Computed values

O vacancy in the vicinity of the a-SiO2/a-Hf0.5Zr0.5O2 interface, 1.2 Å into the amorphous Hf0.5Zr0.5O2 from interface 1, total charge 0, reaction: the O vacancy + H2 → 2 H on its cations; RPBE + transition-state theory with a kT/h prefactor (remark: one path at one site in one model; the H2 is bound to the site; not checked against measurements); log10 of the zero-point-corrected reverse rate per second (at 125 °C) -8.2; log10 of the zero-point-corrected reverse rate per second (at 400 °C) 0.6
O vacancy near the o-HfO2(100)/a-SiO2 interface, 1.8 Å into the orthorhombic HfO2 from interface 1, at a site bonded to 3 Hf, Fermi level at the VBM of orthorhombic HfO2, against O2 molecules; DFT-HSE06 (remark: one site in one model; not checked against measurements); formation energy (charge +1) 2.53 eV; formation energy (charge 0) 6.50 eV; formation energy (charge -1) 11.70 eV; formation energy (charge -2) 16.47 eV
rutile TiO2, vacancy–gallium defect pair (VO–GaTi), charge 0, spin 1/2, about C1 symmetry, nucleus: O with 3 Ti at 1.85 to 2.02 Å, 2.02 Å from the atom with the most spin; DFT-HSE06 (remark: the defect's images may have set the spin's place); isotropic ¹⁷O hyperfine coupling a 6.53 MHz; axial ¹⁷O hyperfine coupling b (A∥ = a + 2b) -2.97 MHz; quadrupole coupling eQVzz/h of ¹⁷O 1.32 MHz; field-gradient asymmetry η 0.85; net spin on the atom (in its Voronoi cell) 0.013 electrons; net s spin on the atom (in its PAW sphere) -0.001 electrons
hydrogenated amorphous silicon, with 10% H (modelled as H12Si108), one Kr atom; r2SCAN+rVV10 (remark: not checked against measurements; a learned potential made the glass); solution energy at the lowest site (from the free gas, negative if bound, median over 5 cells) 0.19 eV; solution energy at the lowest site with zero-point energy (from the free gas, negative if bound, median over 5 cells) 0.20 eV